Calculated properties

Crystal; Symmetry; Theory; Atomic volume [Å³/atom]
tetragonal Ni₂Cu₂Zn₃Sn; I-42d; hybrid DFT (HSE06); 13.3
monoclinic AgMo₃O₁₀; P2/c; r2SCAN+U; 13.7
tetragonal Cd₁₄SnTe₁₆; P-42m; r2SCAN+rVV10; 34.9
Hf2TiAl; I4/mmm; DFT (r2SCAN); 19.2